Calculated properties

Q: What does PBE give for a sheet of InGaSe3 (ΔL/L_0 = +2% along the in-plane direction orthogonal to a shortest lattice vector, other dimensions clamped) (remark: doubtful)?
A: The ionization energy is 6.21 eV.

Q: What does PBEsol give for a sheet of InGaSe2 (remark: doubtful)?
A: The ionization energy is 5.85 eV.

Q: What does PBEsol give for a sheet of BiSbSe3 (strained -1% along both in-plane axes)?
A: The ionization energy is 5.54 eV.

Task: estimate the LDA result for a sheet of InScSTe2 (strained +2% along both in-plane axes) (remark: doubtful).
Answer: ionization energy 5.32 eV